Simulation summary

LaLiOS (P4/nmm, #129) by DFT (PBEsol) -> mass per unit volume 4.717 g cm⁻³, mean nearest-neighbour (NN) spacing 2.390 Å, a-axis lattice constant 3.977 Å, lattice parameter c 8.631 Å, average distance from the Li site to its 8 nearest neighbors 2.623 Å